Simulation summary

formula	space group	method	calculated E_g [eV]
LaYRu2Co2B4	C222	AM05	0.00